Calculated properties

amorphous Al<sub>2</sub>O<sub>3</sub> slab terminated by 7.2 F per nm², tricarbonyl(trimethylenemethane)ruthenium adsorbed, surface cell area 1.11 nm² / r2SCAN+rVV10 (remark: not checked against measurements; one patch of a glass that a learned potential made; the slab has a lower form) / molecular adsorption energy (negative if bound): -1.11 eV
methylated amorphous SiO2 (a model of SiOCH), with 2.8 Si-CH3 and 1.4 OH per nm², 2,2,6,6-tetramethyl-3,5-heptanedione (enol) adsorbed, 1.45 nm² cell / optB88-vdW//r2SCAN+rVV10 (remark: not checked against measurements; one patch of a glass that a learned potential made; the slab may have a lower form) / molecular adsorption energy (negative if bound): -1.36 eV
clean W(110), tetrakis(dimethylamido)hafnium adsorbed on a full inhibitor layer of butylamine (bound by BuNH2 → C4H10N* + ½ H2; 6.1 per nm²), less one molecule per cell,, surface cell area 1.48 nm² / optB88-vdW//r2SCAN+rVV10 (remark: not checked against measurements) / molecular adsorption energy (negative if bound): -0.83 eV
amorphous HfO<sub>2</sub> with 6.7 OH/nm², (cyclopentadienyl)tris(dimethylamido)hafnium adsorbed on a full inhibitor layer of pyrrole (bound by pyrrole + OH* → C4H4N* + H2O; 3.3 per nm²), surface cell area 1.19 nm² / HSE06-D3(BJ)//r2SCAN+rVV10 (remark: not checked against measurements; one patch of a glass that a learned potential made) / molecular adsorption energy (negative if bound): -1.11 eV
clean Ru(0001), (benzene)(1,3-cyclohexadiene)ruthenium adsorbed on a full inhibitor layer of bis(dimethylamino)dimethylsilane (bound by SiMe2(NMe2)2 → SiC6H17N2* + ½ H2; 1.9 per nm²), surface cell area 1.57 nm² / rev-vdW-DF2//r2SCAN+rVV10 (remark: not checked against measurements) / molecular adsorption energy (negative if bound): -0.65 eV
clean (100) surface of TiN, MoO2Cl2 adsorbed, surface cell area 1.16 nm² / r2SCAN+rVV10 (remark: not checked against measurements) / molecular adsorption energy (negative if bound): -4.87 eV
bare Cu(111), (cyclopentadienyl)tris(dimethylamido)hafnium adsorbed on a full inhibitor layer of CF3COOH (bound by CF3COOH → C2O2F3* + ½ H2; 6.1 per nm²), 1.48 nm² cell / optB88-vdW//r2SCAN+rVV10 (remark: not checked against measurements; the adsorbed precursor is ionized, so this holds only at about one per cell) / molecular adsorption energy (negative if bound): -1.35 eV
bare Mo(110), MoOF4 adsorbed on a full inhibitor layer of aniline (bound by aniline → C6H6N* + ½ H2; 2.6 per nm²), 1.54 nm² cell / rev-vdW-DF2//r2SCAN+rVV10 (remark: not checked against measurements; its electronic state is in doubt; the adsorbed precursor is ionized, so this holds only at about one per cell) / molecular adsorption energy (negative if bound): -1.45 eV
amorphous Si<sub>3</sub>N<sub>4</sub> with surface densities of 4.3 NH<sub>2</sub> and 4.3 NH per nm², tetrakis(tert-butoxo)hafnium adsorbed on a full inhibitor layer of acetic acid (bound by AcOH + NH2* → C2H3O2* + NH3; 4.3 per nm²), surface cell area 1.16 nm² / rev-vdW-DF2//r2SCAN+rVV10 (remark: not checked against measurements; crowded by its periodic images; one patch of a glass that a learned potential made; the slab has a lower form) / molecular adsorption energy (negative if bound): -0.76 eV